Computed values

DFT-r2SCAN predicts that Ga4RhSr2Zn3 (P-4m2) has a resistivity times mean free path along worst axis of 36.9 ×10⁻¹⁶ Ω m².